First-principles data

quartz-type GeO₂, Sᵢ migration, path: the lowest for long-range travel, charge +2
functional: DFT (r2SCAN)
remark: a rival form or path lies close; not checked against measurements
migration barrier at a hydrostatic volumetric strain of -1.5%: 1.107 eV
migration barrier at a hydrostatic volumetric strain of +1.5%: 1.153 eV
migration energy at -2% biaxial strain in the (001) plane: 1.149 eV
migration energy at +2% biaxial strain in the (001) plane: 1.133 eV
migration energy at -1% strain under uniaxial stress along [100], most favorable orientation: 1.143 eV
migration energy at +1% strain under uniaxial stress along [100], most favorable orientation: 1.125 eV

CaF₂ (Fm-3m), Tiᵢ migration, path: the lowest for long-range travel, charge +2
functional: DFT (r2SCAN)
remark: the supercell may bias an open shell's anisotropy; not checked against measurements
migration barrier at a hydrostatic volumetric strain of -1.5%: 3.534 eV
migration barrier at a hydrostatic volumetric strain of +1.5%: 3.343 eV
migration energy at -2% biaxial strain in the (001) plane for the most favorable orientation: 3.493 eV
migration energy at +2% biaxial strain in the (001) plane for the most favorable orientation: 3.113 eV
migration energy at -1% strain under uniaxial stress along [110], most favorable orientation: 3.380 eV
migration energy at +1% strain under uniaxial stress along [110], most favorable orientation: 3.337 eV